Calculated properties

formula  symmetry  theory  result
HgZn₃Se₄  Pmn2₁  hybrid DFT (HSE06)  magnetization M 0.00 μB/atom
Ba₂Au₁₇  R3̄m  DFT (r2SCAN)  density 15.52 g/cm3; cohesive energy 3.59 eV per atom; N(EF) 0.184 per eV per atom
Ta₄Fe₃(101̄2) surface  P6/mmm  DFT (r2SCAN)  WF 4.20 eV
HfCoGa  P6̄2m  DFT (r2SCAN)  volume per atom 15.1 Å³ per atom